Sr3(BO3)As(11-24) surface [P6_3/mmc] | r2SCAN+rVV10 | ionisation potential from a semi-local functional: 3.46 eV | electron affinity (semilocal DFT): 1.01 eV